Simulation summary

* threefold-coordinated As with a dangling bond, bonded to one As, one Ga and one In, near the interface of Al2O3 on the As-terminated In0.5Ga0.5As(001) surface, 1.4 Å into the In0.5Ga0.5As from interface 2, the lower As-terminated (001) face of In0.5Ga0.5As against Al2O3, total charge 0, reaction: among the atoms of As• + HF, a step that breaks As-H and forms As-H: HSE06 + transition-state theory with a kT/h prefactor (remark: one path at one site in one model; a more direct path may be much lower; the dangling bond's spin starts on another atom; more than one step, with one saddle converged; not checked against measurements) log10 of the zero-point-corrected forward rate per second (at 125 °C) -12.9, log10 of the zero-point-corrected forward rate per second (at 400 °C) -2.1
* 4H-CSi [P6_3mc], complex of a missing C atom and substitutional P on the C site, charge-state-specific ground-state geometry: DD-r²SCAN (remark: its two charges lie on unlike sites or axes; not checked against measurements) transition level above valence band (+1/-1) 2.41 eV, pressure coefficient of the transition level's height above the valence band (+1/-1) 5 meV/GPa, pressure coefficient of the transition level's depth below the conduction band (+1/-1) -2 meV/GPa
* cubic NTi [Fm-3m], interstitial O atom, p(H2O) = p(H2) = 1 bar, assuming no compound formation: r²SCAN (remark: not checked against measurements) log10 of the solubility in O atoms per host atom (100 °C) -60.7, log10 of the solubility in O atoms per host atom (400 °C) -34.8, log10 of the solubility in O atoms per host atom (800 °C) -22.6
* bare Ru(0001) surface, reaction RuCp2 → C10H9Ru* + H* (by C-H scission; RuCp2 = bis(cyclopentadienyl)ruthenium) at a full inhibitor layer of acetylacetone (enol) (bound by Hacac → C5H7O2* + ½ H2; 2.5 per nm²), less one molecule per cell,, simulation cell cross-section 1.57 nm²: r²SCAN+rVV10 Bader charge of the reacting Ru atom at the transition state 0.10 e, Bader charge of the reacting C atom at the transition state -0.24 e, Bader charge of the reacting H atom at the transition state 0.00 e
* zinc blende InP, missing In atom, charge 0, spin 1/2, about Cs symmetry, nucleus: P with 3 P at 2.25 Å, part of the defect, 5.2 Å from the atom with the most spin: HSE06 (remark: a lower, rearranged state exists; the state is in doubt; rough, as it's sensitive to the k-mesh; the isotropic part lacks core polarization) principal ³¹P hyperfine value (smallest in size) 1.09 MHz, principal ³¹P hyperfine value (middle in size) 1.22 MHz, principal ³¹P hyperfine value (largest in size) 2.64 MHz
* polar orthorhombic (Pca21) Hf0.5Zr0.5O2 with Ce on 6.25% of the cation sites, (111) film, -3% biaxial strain, one Hf15Zr15Ce2O64 SQS: r²SCAN (remark: not checked against measurements) lattice constant a 5.209 Å, lattice constant b 5.035 Å, lattice constant c 5.071 Å
* layer of N adatoms on the (110) surface of RhAl with mixed Al-Rh termination, cell cross-section 1.01 nm^2: rev-vdW-DF2 (remark: not checked against measurements; the surface itself rearranges) mean formation energy per adsorbate (5.9 per nm², against N2(g)) 0.19 eV, mean formation energy per adsorbate (7.9 per nm², against N2(g)) 0.28 eV, mean formation energy per adsorbate (9.9 per nm², against N2(g)) 0.32 eV, mean formation energy per adsorbate (11.9 per nm², against N2(g)) 0.38 eV
* a-SiO2 slab with 4.1 surface OH per nm², reaction O-H* + Ti(NMe2)4 → O-Ti(NMe2)3* + HNMe2 (Ti(NMe2)4 = tetrakis(dimethylamido)titanium) at a full inhibitor layer of bis(dimethylamino)dimethylsilane (bound by SiMe2(NMe2)2 + H* → SiC4H12N* + C2H7N; 2.1 per nm²), less one molecule per cell,, at a gas pressure of 10 Pa, in a 1.45 nm² simulation cell: transition-state theory on optB88-vdW//r²SCAN+rVV10 (remark: not checked against measurements; one patch of a glass that a learned potential made; the reference layer relaxed to a lower form; the slab has a lower form; with estimated vibrations) Arrhenius activation energy of the reaction from the adsorbed state (250 °C) 0.01 eV, log10 of the rate constant of the reaction from the adsorbed state in s⁻¹ (250 °C) 11.7, log10 of the reverse rate constant in s⁻¹ (250 °C) 7.7, log10 of the reaction probability per collision (250 °C) 0.0
* glassy InGaZnO4, Zn atom (bonded to 4 O; 3.42 Å from the defect) at interstitial H (charge +1; as a hydroxyl; nearest metals Zn at 2.3 Å, Ga at 2.5 Å, Zn at 2.6 Å, Ga at 2.7 Å and Zn at 3.4 Å): r²SCAN (remark: such values missed their lab check; a learned potential made the glass) quadrupole coupling C_Q of ⁶⁷Zn 32.4 MHz, field-gradient asymmetry η 0.23
* free-standing (111) slab of polar orthorhombic (Pca21) Hf0.5Zr0.5O2 with 5 cation layers, 1 H2O adsorbed for every 45 Å² of each face, alternately stacked Hf and Zr planes, polar direction parallel to c: PBEsol on r²SCAN+rVV10 geometries (remark: not checked against measurements; sensitive to the arrangement of H) vacuum level at the polarization's positive face minus that at its negative face -1.60 eV
* tetragonal O2Sn [P4_2/mnm], slip along [10-1] on the (101) plane, slip between atomic layers separated by 1.03 Å: r²SCAN slip vector length 5.736 Å
* an O vacancy near the interface of amorphous Al2O3 on β-Ga2O3(-201), 1.1 Å into the β-Ga2O3 from interface 1, total charge 0, reaction: the O vacancy + H2 → 2 H on its cations: RPBE (remark: one path at one site in one model; not checked against measurements) forward barrier 0.27 eV, reverse barrier 0.98 eV, reaction energy (final less initial state) -0.71 eV
* monoclinic HfO2 [P2_1/c], substitutional Os on the Hf site, M_tot = 2 μ_B at q = +2, M_tot = 3 μ_B at q = +1: DD-r²SCAN + one-dimensional multiphonon theory with HSE06 coupling (remark: a lower electronic state was found; the carrier changes its orbital on the way; the host also self-traps holes; from an extrapolated curve; other routes probably dominate; such values missed their lab check badly, and real capture can be far faster) direct multiphonon capture cross-section at 300 K (hole capture at charge +1) 1.8e-18 cm²
* Cu2O(100) with 5.6 bridging OH per nm² (a model of copper's native oxide) versus amorphous SiO2 with 4.1 OH per nm², initial uptake of bis(2,4-dimethylpentadienyl)ruthenium with no inhibitor, precursor at 10 Pa: transition-state theory on optB88-vdW//r²SCAN+rVV10 (no better than guessing on published processes) (remark: r2SCAN+rVV10 missed its lab check on sticking probabilities; first steps on ideal surfaces, not a film's selectivity; one patch of a glass that a learned potential made; the limits are for a further step that takes 1 s or no time; the slab has a lower form; this approach missed its lab check on selectivity; uptake on SiO2 is rough; uptake on oxidised Cu may be too low) lower limit of log10 of the uptake rate on oxidised Cu over that on SiO2 (150 °C) -6.2, upper limit of log10 of the uptake rate on oxidised Cu over that on SiO2 (150 °C) -0.2
* gaseous PCl2(SMe), name: dichloro(methanethiolato)phosphine: binary-encounter-Bethe (BEB) theory on Hartree-Fock orbitals with an ωB97M-V threshold (remark: not checked against measurements) electron-impact ionization rate coefficient (Maxwellian electrons, kT = 2 eV) 4.6e-16 m³/s, electron-impact ionization rate coefficient (Maxwellian electrons, kT = 3 eV) 3.6e-15 m³/s, electron-impact ionization rate coefficient (Maxwellian electrons, kT = 5 eV) 2.3e-14 m³/s, electron-impact ionization rate coefficient (Maxwellian electrons, kT = 10 eV) 1.1e-13 m³/s
* CH3CH2C(O)CHCCHC adsorbed on the Ir(211) surface: rev-vdW-DF2 net Bader charge on the adsorbate -0.72 e, work function change on adsorption (one adsorbate per 1.09 nm²) -1.09 eV, highest harmonic wavenumber of the adsorbate 3032 cm-1
* P42/nmc tetragonal ZrO2 containing 6.25% cerium on the metal sites, coherent with the (111) plane of the polar phase at +3% biaxial strain, in its own most stable orientation, one SQS supercell (Zr30Ce2O64): r²SCAN (remark: the same calculation in r2SCAN+rVV10 missed its lab check; the tetragonal cell is distorted, and is tetragonal only on average) energy relative to the polar Pca21 film -1.2 meV per formula unit
* t-Hf0.5Zr0.5O2 (space group P42/nmc) with 6.25% Al on cation sites, 1.56% compensating V_O and 1.56% uncompensated V_O, each per O site, relaxed lattice parameters and positions (zero stress), one Hf15Zr15Al2O62 SQS, no configurational averaging: LDA (remark: not checked against measurements; the cell is held, and may deform if free) mean optical permittivity 5.54
* amorphous indium gallium zinc oxide with an atomic ratio of In:Ga:Zn = 2:1:3, Zn atom (bonded to 4 O at 1.92 to 2.13 Å) (the lower in coupling of 2 such), defect-free, melt-quenched sample 2: HSE06 on r²SCAN geometries (remark: such values missed their lab check; a learned potential made the glass; the sign means little, as η is near 1) quadrupole coupling C_Q of ⁶⁷Zn -26.5 MHz
* gaseous SiEt2, name: diethylsilicon: ωB97M-V without VV10//ωB97X-D3(BJ) dipole moment 1.30 D
* cubic Al2Ca [Fd-3m], exchange of a host Al atom with a neighboring Al vacancy, jump vector (0, 0.25, 0.25) in fractional coordinates, jump length 2.82 Å: RPBE (remark: not checked against measurements) energy barrier 0.74 eV
* CH3C(CH3)NH adsorbed on CoSi(100) exposing both Co and Si atoms: rev-vdW-DF2 (remark: this method missed its lab check on binding energies) harmonic free energy of adsorption at 10 Pa (200 °C) -0.30 eV, harmonic free energy of adsorption at 10 Pa (300 °C) -0.01 eV, harmonic free energy of adsorption at 10 Pa (400 °C) 0.27 eV
* iron–indium neutral-atom pair in isolation, lowest-lying state found, measured from the free-atom dissociation limit: scalar-relativistic ωB97M-V (remark: not checked against measurements) interaction energy (0.7 Å apart) 602.1 eV, interaction energy (0.8 Å apart) 364.8 eV, interaction energy (0.9 Å apart) 233.2 eV, interaction energy (1 Å apart) 151.9 eV, interaction energy (1.1 Å apart) 99.95 eV, interaction energy (1.2 Å apart) 65.76 eV
* atomic P on the Si-terminated C54-TiSi2(111) surface, axes a < b < c, 1.5 P atoms/nm², most stable site: r²SCAN+rVV10 on rescaled rev-vdW-DF2 geometries (remark: the same calculation in rev-vdW-DF2 missed its lab check on pure metals; the clean surface is partly reconstructed) adsorption energy (P taken from gaseous PH3 minus 3/2 H2, negative if exothermic) -0.76 eV